Simulation summary

Calculations on the (100) surface of Y3Ir (space group Pnma) (7.2 Å film) with r2SCAN meta-GGA yield a surface formation energy of 1.3 J/m^2. Calculations on the Ca4Pt3(10-11) surface (space group R-3m) (12.4 Å film) with r2SCAN+SOC (remark: doubtful: it includes the strain energy of another functional's geometry) yield a surface formation energy of 0.9 J/m^2. With HSE06 hybrid DFT, we obtain for the Al3Cu2Sr4(010) surface (space group C2/m) (8.0 Å film) (remark: doubtful: it includes the strain energy of another functional's geometry) a surface formation energy of 0.7 J/m^2. With OFR2, we obtain for the Hg2Te3Zn(11-20) surface (space group P3m1) (9.0 Å film) (remark: doubtful: it includes the strain energy of another functional's geometry) a surface formation energy of 0.2 J/m^2. With LAK, we obtain for the Al2S3(100) surface (space group C2/m) (7.4 Å film) (remark: doubtful: it includes the strain energy of another functional's geometry) a surface formation energy of 0.2 J/m^2. With DFT (PBEsol), we obtain for the F6GaNi(10-10) surface (space group R-3) (7.1 Å film) a surface formation energy of 0.6 J/m^2. Calculations on the HgMgS2(100) surface (space group Pna21) (3.5 Å film) with SevenNet-0 (machine-learned potential) yield a surface formation energy of 0.2 J/m^2. Calculations on the Hg2MgSe5Zn2(100) surface (space group I-4m2) (4.2 Å film) with MS-B86bl (remark: doubtful: it includes the strain energy of another functional's geometry) yield a surface formation energy of 0.1 J/m^2. With PET-MAD-S 1.6 (machine-learned potential), we obtain for the HgMgSe2(010) surface (space group Cm) (6.4 Å film) a surface formation energy of 0.4 J/m^2. Calculations on the AsRu5Ta2(100) surface (space group Pbam) (13.5 Å film) with PET-MAD-S 1.6 (machine-learned potential) yield a surface formation energy of 2.7 J/m^2. Calculations on the CoHfSi(100) surface (space group P4/nmm) (9.2 Å film) with SevenNet-l3i5 (machine-learned potential) yield a surface formation energy of 2.1 J/m^2. With r2SCAN meta-GGA, we obtain for the La2N3OTa(100) surface (space group Immm) (4.0 Å film) a surface formation energy of 1.1 J/m^2. With PET-OMat-S (machine-learned potential), we obtain for the InSY3(100) surface (space group Cmcm) (5.8 Å film) a surface formation energy of 1.0 J/m^2. With DFT-LDA, we obtain for the (001) surface of IrIn2O6 (space group Pnnm) (13.1 Å film) (remark: doubtful: it includes the strain energy of another functional's geometry) a surface formation energy of 1.6 J/m^2. With DFT (PBEsol), we obtain for the (100) surface of Cd5HgTe6 (space group C2) (13.8 Å film) a surface formation energy of 0.3 J/m^2. Calculations on the Al2H2Sr(11-20) surface (space group P-3m1) (11.3 Å film) with vdW-DF-C09 (remark: doubtful: it includes the strain energy of another functional's geometry) yield a surface formation energy of 1.4 J/m^2. With DFT-LDA, we obtain for the (100) surface of SrS3 (space group Aea2) (6.7 Å film) (remark: doubtful: it includes the strain energy of another functional's geometry) a surface formation energy of 0.4 J/m^2. Calculations on the (110) surface of TiPt2Cu (space group P4/mmm) (6.8 Å film) with TM (remark: doubtful: it includes the strain energy of another functional's geometry) yield a surface formation energy of 1.9 J/m^2. With HSE06 hybrid DFT, we obtain for the (010) surface of ZrInSb2 (space group Amm2) (5.9 Å film) (remark: doubtful: it includes the strain energy of another functional's geometry) a surface formation energy of 1.0 J/m^2. With PET-OMat-S (machine-learned potential), we obtain for the (010) surface of CdSn5Se6 (space group C2/m) (18.8 Å film) a surface formation energy of 0.2 J/m^2. Calculations on the (010) surface of KBr3 (space group P-1) (12.3 Å film) with DFT (PBEsol) yield a surface formation energy of 0.1 J/m^2. Calculations on the C4RuSr3(010) surface (space group C2/m) (5.6 Å film) with PET-OMat-S (machine-learned potential) yield a surface formation energy of 0.8 J/m^2. Calculations on the (010) surface of HfAu5 (space group Cmmm) (18.1 Å film) with HISS (remark: doubtful: it includes the strain energy of another functional's geometry) yield a surface formation energy of 1.1 J/m^2. Calculations on the (100) surface of Sr2FeReO6 (space group I4/m) (8.3 Å film) with r2SCAN meta-GGA (remark: doubtful) yield a surface formation energy of 1.3 J/m^2. Calculations on the Co4FeMn5(110) surface (space group P4/mmm) (5.9 Å film) with r2SCAN meta-GGA yield a surface formation energy of 2.4 J/m^2. Calculations on the BiIrP(010) surface (space group P21/c) (9.4 Å film) with DFT-LDA (remark: doubtful: it includes the strain energy of another functional's geometry) yield a surface formation energy of 1.4 J/m^2. With DFT (PBEsol), we obtain for the NbNiSi(001) surface (space group Pnma) (14.0 Å film) a surface formation energy of 3.0 J/m^2. With r2SCAN meta-GGA, we obtain for the α″-Fe8N(101) surface (16.5 Å film) a surface formation energy of 2.5 J/m^2. Calculations on the AuFePt2(11-20) surface (space group R-3m) (8.3 Å film) with HSE06 hybrid DFT (remark: doubtful: it includes the strain energy of another functional's geometry) yield a surface formation energy of 1.6 J/m^2. Calculations on the As4Cd2GeSn(100) surface (space group I-42m) (8.8 Å film) with r2SCAN+D3(BJ)-ATM (remark: doubtful: it includes the strain energy of another functional's geometry) yield a surface formation energy of 0.8 J/m^2. With OFR2, we obtain for the AsO5Ta(100) surface (space group P4/n) (13.3 Å film) (remark: doubtful: it includes the strain energy of another functional's geometry) a surface formation energy of 1.2 J/m^2. Calculations on the (001) surface of K2OsBr6 (space group C2/m) (17.8 Å film) with HSE06 hybrid DFT yield a surface formation energy of 0.1 J/m^2.